formula; symmetry; system; method; lowest optical phonon at the zone centre (negative if imaginary) [cm⁻¹]
L10 ZnPd; No. 123; +1.6% uniaxial strain along [001]; rVV10; 155.5